PET-OMat-S+D3(BJ) (machine-learned potential) gives BeCdSe2 [P-4m2, #115] (remark: doubtful: the cell and its end members may not have kept one structure) a mixing enthalpy with respect to F-43m BeSe and F-43m CdSe of 75.06 meV atom⁻¹.